hexagonal Mn3Ge (P63/mmc), (0001) plane strained biaxially by +0.8% / PET-OMat-S (machine-learned potential) / frequency of the lowest Γ-point optical mode (negative values denote imaginary frequencies): 106.2 cm-1
TiMoSi2C4 (P3m1), at 4 GPa / HSE06 / frequency of the lowest Γ-point optical mode (negative values denote imaginary frequencies): 106.8 cm-1
LiZrPdGa (F-43m) / LDA / frequency of the lowest Γ-point optical mode (negative values denote imaginary frequencies): 170.7 cm-1
TiOs2Ge (Fm-3m) / r2SCAN / frequency of the lowest Γ-point optical mode (negative values denote imaginary frequencies): 188.2 cm-1
MgCd2S3 (I-4m2) / r2SCAN / frequency of the lowest Γ-point optical mode (negative values denote imaginary frequencies): 52.20 cm-1 / orientation-averaged phonon thermal conductivity at 300 K: 9.806 W/(m·K) / lattice thermal conductivity κ⊥ (normal to c) at 300 K: 10.85 W/(m·K) / average lattice thermal conductivity of the isotopically pure crystal at 300 K: 10.11 W/(m·K)
YLu3Sb2Se2 (Cm), using the YLu3Sb2Te2 cell parameters / r2SCAN / frequency of the lowest Γ-point optical mode (negative values denote imaginary frequencies): 53.21 cm-1
RuTiAl (I4mm) / PBEsol / frequency of the lowest Γ-point optical mode (negative values denote imaginary frequencies): 186.1 cm-1
Pt4Cu (I4/mmm) / MACE-MPA-0 (machine-learned potential) / frequency of the lowest Γ-point optical mode (negative values denote imaginary frequencies): 59.91 cm-1
Ge5S2Se3 (R-3m) / SevenNet-0 (machine-learned potential) / frequency of the lowest Γ-point optical mode (negative values denote imaginary frequencies): -150.4 cm-1
Na2Li2BaP2 (R-3m) / r2SCAN / frequency of the lowest Γ-point optical mode (negative values denote imaginary frequencies): 81.85 cm-1 / orientationally averaged electronic relative permittivity εr,∞: 6.691 / direction-averaged n(0): 2.587
Ca2SnGeTe4 (P2/m) / PBEsol / frequency of the lowest Γ-point optical mode (negative values denote imaginary frequencies): 43.38 cm-1
ε-Cu3Sn (Pmmn), +1.5% shear deformation between [010] and [100] / MACE-MPA-0 (machine-learned potential) / frequency of the lowest Γ-point optical mode (negative values denote imaginary frequencies): 82.83 cm-1
SrAl4S7 (C2/c), -2% [010] uniaxial strain / r2SCAN / frequency of the lowest Γ-point optical mode (negative values denote imaginary frequencies): 40.48 cm-1 / orientationally averaged electronic relative permittivity εr,∞: 4.156 / direction-averaged n(0): 2.038
NaBr3 (P-1) / HSE06 / frequency of the lowest Γ-point optical mode (negative values denote imaginary frequencies): 21.72 cm-1
Y2Ir2In (Immm) / PET-OMat-S (machine-learned potential) / frequency of the lowest Γ-point optical mode (negative values denote imaginary frequencies): 77.13 cm-1
Pt4Ta3Nb (I4/mmm) / PET-MAD-S 1.6 (machine-learned potential) / frequency of the lowest Γ-point optical mode (negative values denote imaginary frequencies): 65.46 cm-1
Pb5Si3 (Cm) / PBEsol / frequency of the lowest Γ-point optical mode (negative values denote imaginary frequencies): 15.46 cm-1
CdZn2In2O6 (R3m) / SevenNet-0 (machine-learned potential) / frequency of the lowest Γ-point optical mode (negative values denote imaginary frequencies): 41.95 cm-1
Sc2Se (I4/mmm) / r2SCAN / frequency of the lowest Γ-point optical mode (negative values denote imaginary frequencies): 119.2 cm-1
InAlAsP (P-4m2) / r2SCAN / frequency of the lowest Γ-point optical mode (negative values denote imaginary frequencies): 58.87 cm-1 / orientation-averaged phonon thermal conductivity at 300 K: 21.86 W/(m·K) / lattice thermal conductivity κ⊥ (normal to c) at 300 K: 24.86 W/(m·K) / average lattice thermal conductivity of the isotopically pure crystal at 300 K: 21.91 W/(m·K)
Cu3In2 (P-3m1) / PBEsol / frequency of the lowest Γ-point optical mode (negative values denote imaginary frequencies): 82.74 cm-1 / basal-plane resistivity due to electron-phonon scattering at 300 K: 6.173 μΩ·cm / c-axis electron-phonon resistivity at 300 K: 7.552 μΩ·cm / e-ph coupling constant: 0.277 / mean free path le of conduction electrons at 300 K: 18.64 nm
RbAgSe (P63/mmc) / PET-MAD-S 1.6 (machine-learned potential) / frequency of the lowest Γ-point optical mode (negative values denote imaginary frequencies): 43.08 cm-1
Cs2SrSnCl6 (Fm-3m) / PBEsol / frequency of the lowest Γ-point optical mode (negative values denote imaginary frequencies): -49.87 cm-1
BaY2O2 (I4/mmm) / PBEsol / frequency of the lowest Γ-point optical mode (negative values denote imaginary frequencies): 34.21 cm-1